Computed values

Calculations on a Σ19(116) grain boundary in Cu with S in hole 1 and its roomy atom taken out and its tight atom taken out with PET-MAD (a learned potential) yield a GB segregation energy E$_{seg}$ per defect of -0.706 eV and a GB expansion e$_{GB}$ of 0.727 Å. Calculations on Cu Σ11(113) GB + Cu vacancy (largest-volume site) with PET-MAD (a learned potential) yield a GB segregation energy E$_{seg}$ per defect of -1.19 eV and a GB expansion e$_{GB}$ of 0.152 Å. Calculations on a (20-21) grain boundary in Ru with S in hole 3 with r2SCAN yield a GB segregation energy E$_{seg}$ per defect of -0.722 eV, a grain boundary formation energy of 0.532 J m-2, a GB expansion e$_{GB}$ of 0.602 Å and a RA product of 0.7044 fΩ m². With PET-OMATPES (a learned potential), we obtain for a Σ5(210) grain boundary in Co with C in hole 1 a GB segregation energy E$_{seg}$ per defect of -0.78 eV, a grain boundary formation energy of 0.591 J m-2 and a GB expansion e$_{GB}$ of 0.354 Å. Calculations on a Σ17(410) grain boundary in Cu with O at interstitial sites 1 and 2 with r2SCAN (our DFT code, relaxing) yield a GB segregation energy E$_{seg}$ per defect of -1.29 eV, a grain boundary formation energy of -0.568 J m-2 and a GB expansion e$_{GB}$ of 0.863 Å. With PET-MAD (a learned potential), we obtain for a (20$\bar{2}$3) GB in Ru with C inserted in interstice 3 a GB segregation energy E$_{seg}$ per defect of -0.362 eV and a GB expansion e$_{GB}$ of 0.437 Å. With PET-MAD (a learned potential), we obtain for a (21-30) grain boundary in Ru with its tight atom taken out, in a 2-fold cell a GB segregation energy E$_{seg}$ per defect of -1.24 eV, a grain boundary formation energy of 1.77 J m-2 and a GB expansion e$_{GB}$ of 0.282 Å. Calculations on a Σ3(112) grain boundary in Mo with O in hole 1 and S in hole 2 and O in hole 3, in a 3-fold cell with PET-MAD (a learned potential) yield a GB segregation energy E$_{seg}$ per defect of -1.35 eV, a grain boundary formation energy of -1.19 J m-2 and a GB expansion e$_{GB}$ of 0.874 Å. With PET-MAD (a learned potential), we obtain for a Σ19(331) grain boundary in Cu with B in hole 1 and H in hole 2 a GB segregation energy E$_{seg}$ per defect of -0.571 eV, a grain boundary formation energy of -0.402 J m-2 and a GB expansion e$_{GB}$ of 0.635 Å. Calculations on a Σ13(510) grain boundary in W with Cl at interstitial sites 1 and 2 with r2SCAN (VASP, on a learned potential's structure, coarse mesh) yield a GB segregation energy E$_{seg}$ per defect of -3.02 eV and a grain boundary formation energy of -1.26 J m-2. With PET-OMATPES (a learned potential), we obtain for a Σ19(331) grain boundary in Co with B for its roomy atom a GB segregation energy E$_{seg}$ per defect of -1.06 eV, a grain boundary formation energy of 0.118 J m-2 and a GB expansion e$_{GB}$ of 0.591 Å. With PET-MAD (a learned potential), we obtain for the C-doped Mo Σ5(310) GB (interstitial site 2) a GB segregation energy E$_{seg}$ per defect of -2.15 eV, a grain boundary formation energy of -0.555 J m-2 and a GB expansion e$_{GB}$ of 0.369 Å. With r2SCAN, we obtain for the Cu Σ7(123) GB with C interstitials at sites 1 and 2 a GB segregation energy E$_{seg}$ per defect of -0.803 eV, a grain boundary formation energy of -0.114 J m-2 and a GB expansion e$_{GB}$ of 0.517 Å. Calculations on the S-doped Mo Σ3(111) GB (substitution at the compact site) with r2SCAN (our DFT code, on a learned potential's structure, coarse mesh) yield a GB segregation energy E$_{seg}$ per defect of -2.75 eV and a grain boundary formation energy of -0.274 J m-2. With PET-MAD (a learned potential), we obtain for the Σ19(116) GB of Mo with B_i (site 1) + B_i (site 2) a GB segregation energy E$_{seg}$ per defect of -2.55 eV, a grain boundary formation energy of -0.788 J m-2 and a GB expansion e$_{GB}$ of 0.437 Å. With PET-MAD (a learned potential), we obtain for a Σ5(310) Mo grain boundary with C at interstitial site 1 and O at the loose substitutional site a GB segregation energy E$_{seg}$ per defect of -1.82 eV and a GB expansion e$_{GB}$ of 0.973 Å.